Simulation summary

According to DFT-HSE06, the (010) surface of Ca2ZrO4 in Pbam (14.7 Å film) has a mean nearest-neighbour distance of 2.143 Å, a distance between the top and bottom atomic planes of the slab of 13.43 Å and a closest atom–atom distance of 2.035 Å.

At the r2SCAN+D3(BJ) level, a sheet of NbZr₃Te₈ in R3̄m (1L nanosheet) shows a mean nearest-neighbour distance of 2.861 Å, a vertical distance between the top and bottom atoms of 3.642 Å and a cell parameter a of 7.795 Å.

According to DFT-r2SCAN, MnP-type vanadium(II) sulfide(010) (6.3 Å thin film) has a mean nearest-neighbour distance of 2.265 Å, a distance between the top and bottom atomic planes of the slab of 5.269 Å and a closest atom–atom distance of 2.186 Å.

According to DFT-r2SCAN, Co₅NbSc₄(101) in P4/mmm (12.1 Å thin film) has a mean nearest-neighbour distance of 2.594 Å, a distance between the top and bottom atomic planes of the slab of 11.46 Å and a closest atom–atom distance of 2.424 Å.

At the DFT-HSE06 level, YSO(110) in Cmce (10.2 Å thin film) shows a mean nearest-neighbour distance of 2.126 Å, a distance between the top and bottom atomic planes of the slab of 9.812 Å and a closest atom–atom distance of 2.037 Å.

At the DFT-HSE06 level, AlIn₂As₃(101̄0) in P6₃mc (7.3 Å thin film) shows a mean nearest-neighbour distance of 2.523 Å, a distance between the top and bottom atomic planes of the slab of 5.610 Å and a closest atom–atom distance of 2.372 Å.

At the DFT-PBEsol level, Ga₅Mg(010) in C2/m (8.0 Å thin film) shows a mean nearest-neighbour distance of 2.839 Å, a distance between the top and bottom atomic planes of the slab of 6.266 Å and a closest atom–atom distance of 2.797 Å.

According to DFT-PBEsol, a (110) film of BeGeN₂ (about 7 Å thick, orientation given in the ordered crystal's axes, with magnesium in place of the outermost beryllium) has a mean nearest-neighbour distance of 1.785 Å, a vertical distance between the top and bottom atoms of 6.427 Å and a nearest-neighbour separation between a substitutional atom and the host film of 1.978 Å.

According to DFT-r2SCAN, Au₆HfMg₅(100) in C2/m (7.0 Å thin film) has a mean nearest-neighbour distance of 2.806 Å, a distance between the top and bottom atomic planes of the slab of 4.740 Å and a closest atom–atom distance of 2.755 Å.

At the DFT-r2SCAN level, Al₂Ag₅(101̄1) in R3̄m (10.0 Å thin film) shows a mean nearest-neighbour distance of 2.736 Å and a closest atom–atom distance of 2.660 Å.

At the DFT-HSE06 level, HfCa₂O₄(100) in Pbam (11.4 Å thin film) shows a mean nearest-neighbour distance of 2.131 Å, a distance between the top and bottom atomic planes of the slab of 10.76 Å and a closest atom–atom distance of 1.950 Å.

According to DFT-r2SCAN, the (0001) surface of Pt2Ga2Al in P-3m1 (10.3 Å film) has a mean nearest-neighbour distance of 2.543 Å, a distance between the top and bottom atomic planes of the slab of 8.675 Å and a closest atom–atom distance of 2.503 Å.

At the DFT-r2SCAN level, Cu₅Pd₄(110) in I4/mmm (5.7 Å thin film) shows a mean nearest-neighbour distance of 2.584 Å, a distance between the top and bottom atomic planes of the slab of 3.986 Å and a closest atom–atom distance of 2.559 Å.

At the DFT-PBEsol level, Ni₅Mn(010) in Cmmm (5.2 Å thin film) shows a mean nearest-neighbour distance of 2.414 Å, a distance between the top and bottom atomic planes of the slab of 3.345 Å and a closest atom–atom distance of 2.413 Å.

According to DFT-r2SCAN, the (110) surface of YZn4Ga2 in Cmmm (3.9 Å film) has a mean nearest-neighbour distance of 2.591 Å, a distance between the top and bottom atomic planes of the slab of 2.836 Å and a closest atom–atom distance of 2.493 Å.

At the DFT-r2SCAN level, ZrScSr₂O₆(010) in P2₁/c (5.8 Å thin film) shows a mean nearest-neighbour distance of 2.087 Å, a distance between the top and bottom atomic planes of the slab of 4.852 Å and a closest atom–atom distance of 1.956 Å.

According to DFT-r2SCAN, the (100) surface of WCoPt2 in I4/mmm (3.8 Å film) has a mean nearest-neighbour distance of 2.572 Å, a distance between the top and bottom atomic planes of the slab of 2.398 Å and a closest atom–atom distance of 2.550 Å.

According to r2SCAN+D3(BJ), a sheet of HfTaS2Se2 in P2/m (2 layers) has a mean nearest-neighbour distance of 2.524 Å, a vertical distance between the top and bottom atoms of 9.392 Å and an avg. interlayer spacing of 6.112 Å.

At the DFT-PBEsol level, a (0001) film of Pd₄Sc₃Mg₂ (about 9 Å thick, orientation given in the ordered crystal's axes, with zirconium in place of the outermost scandium) shows a mean nearest-neighbour distance of 2.689 Å, a vertical distance between the top and bottom atoms of 7.155 Å and a nearest-neighbour separation between a substitutional atom and the host film of 2.599 Å.

At the DFT-PBEsol level, Cu₃Ni₂Ru₂(112̄0) in R3m (3.9 Å thin film) shows a mean nearest-neighbour distance of 2.391 Å, a distance between the top and bottom atomic planes of the slab of 2.424 Å and a closest atom–atom distance of 2.299 Å.

At the DFT-r2SCAN level, NiCoSi₂(100) in P2₁ (4.4 Å thin film) shows a mean nearest-neighbour distance of 2.264 Å, a distance between the top and bottom atomic planes of the slab of 2.795 Å and a closest atom–atom distance of 2.244 Å.

According to DFT-r2SCAN, L12 ZnCu₃(111) (8.4 Å thin film) has a mean nearest-neighbour distance of 2.538 Å, a distance between the top and bottom atomic planes of the slab of 6.474 Å and a closest atom–atom distance of 2.532 Å.

According to HSE06+D3, a sheet of Si2Te2I in P-1 (4 layers) has a mean nearest-neighbour distance of 2.433 Å, a vertical distance between the top and bottom atoms of 28.45 Å and an avg. interlayer spacing of 7.718 Å.

At the DFT-PBEsol level, CoFe₃Mn(110) in Imm2 (7.9 Å thin film) (remark: doubtful) shows a mean nearest-neighbour distance of 2.373 Å, a distance between the top and bottom atomic planes of the slab of 5.934 Å and a closest atom–atom distance of 2.333 Å.